{"compound": "Y2ScGaN4", "space_group": "R3m, no. 160", "system": "on the lattice of Y2ScInN4", "method": "r²SCAN+rVV10", "m_e* [m₀]": 0.35}
{"compound": "Cs2RbGe3I9", "space_group": "P-3m1, no. 164", "method": "DFT (PBEsol)", "m_e* [m₀]": 0.10}
{"compound": "ScIn2GaO6", "space_group": "R3, no. 146", "system": "+1% uniaxial strain along [1-100]", "method": "DFT (PBE)", "m_e* [m₀]": 0.28}
{"compound": "PbSnS2", "system": "nanosheet, -0.75% biaxial strain in its plane", "method": "GLLB-SC", "m_e* [m₀]": 0.21}
{"compound": "CdPbO2", "space_group": "P4mm, no. 99", "method": "vdW-DF-C09", "m_e* [m₀]": 0.56}
{"compound": "InScAl2O6", "space_group": "I-42m, no. 121", "method": "mBJ", "m_e* [m₀]": 0.78}
{"compound": "TiWO5", "space_group": "Pmn21, no. 31", "system": "-1.6% biaxial strain in the (001) plane", "method": "DFT (PBE)", "m_e* [m₀]": 0.69}
{"compound": "high tridymite (silicon dioxide)", "system": "-1% biaxial strain in the (11-20) plane", "method": "DFT (PBE)", "m_e* [m₀]": 0.58, "experiment": "SiO2 (amorphous): electron mass = 0.5 m_e (film, tunnelling effective mass, thermally grown thin oxide, Fowler-Nordheim tunnelling)"}
{"compound": "LuNiP", "space_group": "F-43m, no. 216", "method": "DFT-LDA", "m_e* [m₀]": 0.61}
{"compound": "cubic double perovskite Sr2GaSbO6", "system": "+2% biaxial strain in the (110) plane, other dimensions held", "method": "rSCAN", "m_e* [m₀]": 0.20}
{"compound": "AlB5As6", "space_group": "Amm2", "method": "PBE+D3(BJ)", "m_e* [m₀]": 0.14}
{"compound": "Li4H4SeSO10", "space_group": "P1, no. 1", "system": "-1% uniaxial strain along [100]", "method": "DFT (PBEsol)", "m_e* [m₀]": 1.11}
{"compound": "Ba2SrTi3O9", "space_group": "Cmmm, no. 65", "system": "+1.6% uniaxial strain along [100], other dimensions held", "method": "r2SCAN meta-GGA", "remark": "doubtful: the result may have an error that comes from the set-up or the analysis", "m_e* [m₀]": 0.64}
{"compound": "Zn2SSe", "space_group": "P3m1", "method": "DFT (PBEsol)", "m_e* [m₀]": 0.13}
{"compound": "Li2As3", "space_group": "C2/m, no. 12", "method": "PBE+D3(BJ)", "remark": "doubtful", "m_e* [m₀]": 0.25}
{"compound": "AlB5N3P3", "space_group": "P-6m2, no. 187", "method": "DFT-LDA", "m_e* [m₀]": 0.33}
{"compound": "trigonal LN", "method": "r2SCAN meta-GGA", "remark": "doubtful", "m_e* [m₀]": 1.13}
{"compound": "PbCdSe2", "space_group": "P3m1, no. 156", "method": "r²SCAN+rVV10", "m_e* [m₀]": 0.36}
{"compound": "4H-GeC", "space_group": "P63mc", "system": "-2% biaxial strain in the (0001) plane", "method": "LDA+SOC", "m_e* [m₀]": 0.36}
{"compound": "LiAlC2O6", "space_group": "R-3, no. 148", "method": "BLYP", "m_e* [m₀]": 1.12}
{"compound": "AlB3N4", "space_group": "P-4m2, no. 115", "method": "DFT (PBE)", "m_e* [m₀]": 0.48}
{"compound": "Ga3SeS2", "space_group": "C2/m, no. 12", "method": "PBE+D3(BJ)", "m_e* [m₀]": 0.16}
{"compound": "Ga2AlN3", "space_group": "P3m1, no. 156", "method": "DFT (PBEsol)", "m_e* [m₀]": 0.22}
{"compound": "P-gold monobromide", "method": "revPBE+D3(BJ)", "m_e* [m₀]": 0.63}